compound; system; functional; remark; reaction threshold energy from thermochemistry at 0 K [eV]
gas-phase dissociative ionization e⁻ + Fe(dmbd)(CO)2 → Fe(CO)2 + dmbd⁺ + 2 e⁻; dmbd: 2,3-dimethylbutadiene; PBE0-D3(BJ)//ωB97X-D3(BJ); "not checked against measurements; a ground state's spin is unsure"; 10.31
loss of Cl⁻ from TaHCl4 on gas-phase electron attachment to leave neutral TaHCl3; -; r²SCAN-D4//ωB97X-D3(BJ); not checked against measurements; 0.55
the gas-phase ion-pair formation e⁻ + InMe2(vinyl) → InMe2⁺ + C2H3⁻ + e⁻; -; r²SCAN-D4//ωB97X-D3(BJ); not checked against measurements; 8.20
the gas-phase dissociative electron attachment e⁻ + BeBr2 → BeBr⁻ + Br; -; B2GP-PLYP-D3(BJ)//ωB97X-D3(BJ); not checked against measurements; 3.58
appearance of H⁺ from gaseous RhHF2 under electron impact (co-products: RhF2 + 2 e⁻); -; r²SCAN-D4//ωB97X-D3(BJ); not checked against measurements; 16.01
appearance of H⁺ from gaseous CHF2I under electron impact (co-products: CF2I + 2 e⁻); -; r²SCAN-D4//ωB97X-D3(BJ); -; 17.54
loss of F⁻ from GaF2I on gas-phase electron attachment to leave neutral GaFI; -; B2GP-PLYP-D3(BJ)//ωB97X-D3(BJ); not checked against measurements; 1.73
the gas-phase dissociative ionization e⁻ + SiCl2(PH3) → SiCl(PH3)⁺ + Cl + 2 e⁻; -; PBE0-D3(BJ)//ωB97X-D3(BJ); not checked against measurements; 10.80
gas-phase ion-pair formation e⁻ + Rh(acac)2 → Rh(acac)⁺ + acac⁻ + e⁻; acac: acetylacetonato; r²SCAN-D4//ωB97X-D3(BJ); not checked against measurements; 8.25
gas-phase dissociative ionization e⁻ + phenol → Ph + OH⁺ + 2 e⁻; -; r²SCAN-D4//ωB97X-D3(BJ); -; 17.53
the gas-phase dissociative electron attachment e⁻ + CH2FCHF → CH2F⁻ + CHF; parent molecule: 1,2-difluoroethyl radical; B2GP-PLYP-D3(BJ)//ωB97X-D3(BJ); not checked against measurements; 3.72
the gas-phase dissociative ionization e⁻ + i-C3F7OCH3 → CH3OCFCF3⁺ + CF3 + 2 e⁻; parent molecule: heptafluoroisopropyl methyl ether; r²SCAN-D4//ωB97X-D3(BJ); -; 10.97